DFT results

crystal; system; method; remark; solute-induced change in the work of separation per solute atom in the Rice-Wang model, lowest-energy site on either fracture surface (negative = embrittling) [eV]; change in work of separation per unit area (solute at its most stable site on either fracture surface) [J/m²]
phosphorus solute at the Σ11[11̄0](332) symmetrical tilt grain boundary in face-centered cubic copper; area per solute atom of 1.20 nm²; r²SCAN; only its sign was checked against measurements; -0.85; -0.11
Pt at the Σ13 (431)[-111] symmetric tilt grain boundary in bcc Mo; one solute atom per 1.01 nm²; r²SCAN; only its sign was checked against measurements; -0.55; -0.09